First-principles data

Sb adatom on Ag(100) by r²SCAN+rVV10 => nearest-neighbor Ag distance at the lowest-energy site 2.73 Å, vertical adatom height in the most favourable adsorption site, referenced to the clean surface's outermost atom 1.75 Å, Bader charge in the ground-state adsorption site 0.02 e, adatom local spin magnetic moment, magnitude, by Hirshfeld analysis at the energetically most favourable site 0.00 Bohr magnetons